Calculations on an O atom (bonded to 1 In, 1 Ga and 1 Zn; 3.14 Å from the defect) at interstitial H (charge +1; as a hydroxyl; nearest metals Ga at 2.4 Å, In at 2.6 Å, Zn at 3.2 Å, Zn at 3.4 Å and Ga at 3.8 Å) in low-density amorphous InGaZnO₄ (5.24 g/cm³) with HSE06 on r2SCAN geometries (remark: such values missed their lab check; a learned potential made the glass; the structure isn't a minimum in HSE06) yield a ¹⁷O NMR quadrupolar coupling parameter C_Q of 4.12 MHz.